Simulation summary

α-cristobalite SiO2(101) with 4.9 single silanols per nm², reaction O-[C3H9Si]* + MoCl5 → O-MoCl4* + [C3H9Si]Cl at a full inhibitor layer of (dimethylamino)trimethylsilane (bound by SiMe3(NMe2) + H* → SiC3H9* + C2H7N; 2.5 per nm²), less one molecule per cell,, 1.63 nm² cell, gas at 10 Pa by transition-state theory on HSE06-D3(BJ)//r2SCAN+rVV10 (remark: not checked against measurements; an unconfirmed saddle; with estimated vibrations) => log10 of the rate constant of the reaction from the adsorbed state in s⁻¹ (400 °C) -9.9
hydroxylated (-111) surface of monoclinic HfO2 with terminal and bridging OH coverages of 2.3 and 2.3 nm⁻², respectively, reaction HfCp(NMe2)3 → Hf(C5H5)(NMe2)2* + NMe2* (HfCp(NMe2)3 = (cyclopentadienyl)tris(dimethylamido)hafnium), 1.31 nm² surface unit cell, gas-phase pressure of 10 Pa by transition-state theory on rev-vdW-DF2//r2SCAN+rVV10 (remark: this method missed its lab check on sticking probabilities; with estimated vibrations) => log10 of the rate constant of the reaction from the adsorbed state in s⁻¹ (250 °C) 9.5